Simulation summary

AlInPbCl6 (P312)
functional: r2SCAN+rVV10
calculated lowest direct bandgap: 3.62 eV
calculated SOC-corrected band gap: 2.88 eV

Sc3Ru2Ge (P4/mmm)
functional: r2SCAN
ΔH_f: -0.70 eV atom⁻¹

RuCrV4 (Cmmm), 99Ru Mössbauer effect
functional: r2SCAN
δ_IS (Ru, rel. to Ru metal): 0.31 mm/s
eQV_zz(Ru): 0.09 mm/s
V_zz at the Ru nucleus: 1.15 ×10²¹ V/m²
asymmetry parameter η of the Ru EFG tensor: 0.99

C15H19BBr2Fe (P-1)
functional: r2SCAN+rVV10
electron DOS effective mass: 4.1 m₀
effective density of states in the conduction band at 300 K: 2.1e+20 per cm³
gap to the next-higher conduction band: 0.01 eV
valence band DOS mass: 27 m₀
effective DOS N_v (T = 300 K): 3.5e+21 per cm³
energy separation ΔE to the next valence band: 0.00 eV

CaTlTeBr (R3m)
functional: r2SCAN+rVV10
V_zz at the Te nucleus: 5.09 ×10²¹ V/m²
asymmetry parameter η of the Te EFG tensor: 0.00
V_zz at the Br nucleus: -3.23 ×10²¹ V/m²
asymmetry parameter η of the Br EFG tensor: 0.00
Br quadrupolar coupling constant C_Q (absolute value): 24.1 MHz
position of the highest-frequency peak in the bromine NQR spectrum: 12.1 MHz

Cu2LaCa (P6_3/mmc)
functional: r2SCAN
La quadrupolar coupling constant C_Q (absolute value): 10.0 MHz
position of the highest-frequency peak in the lanthanum NQR spectrum: 2.15 MHz
V_zz at the Cu nucleus: -0.36 ×10²¹ V/m²
asymmetry parameter η of the Cu EFG tensor: 0.00
Cu quadrupolar coupling constant C_Q (absolute value): 1.91 MHz
position of the highest-frequency peak in the copper NQR spectrum: 0.957 MHz

Co3TiB2 (P6/mmm)
functional: r2SCAN
mean Ti Bader volume: 9.9 Å^3
mean Co Bader volume: 10.8 Å^3
mean B Bader volume: 7.6 Å^3

RuSc6P2 (P-62m)
functional: r2SCAN
Re(ε) at 633 nm: -0.24
imaginary part of the dielectric function at 633 nm: 11

SrEuZnN2 (I4mm)
functional: r2SCAN
volume: 18.0 Å³/atom

Sr3AlSn3 (C2/m)
functional: r2SCAN
Sr 4d partial density of states at the Fermi level per eV per Sr atom: 0.28
Al 3p partial density of states at the Fermi level per eV per Al atom: 0.14
Sn 5s partial density of states at the Fermi level per eV per Sn atom: 0.023
Sn 5p partial density of states at the Fermi level per eV per Sn atom: 0.17

CuPd14Mn (P4/mmm)
functional: r2SCAN
Pd–Cu nearest-neighbor distance: 2.72 angstrom
nearest-neighbour Pd–Pd distance: 2.72 angstrom
Mn–Pd nearest-neighbor distance: 2.73 angstrom

C14H10N2O4W (C2/c)
functional: r2SCAN+rVV10
energy above the convex hull: 323 meV atom⁻¹
atomisation energy per atom: 5.40 eV atom⁻¹
mass per unit volume: 2.23 g/cm³
formation energy per atom including spin-orbit coupling: -0.217 eV atom⁻¹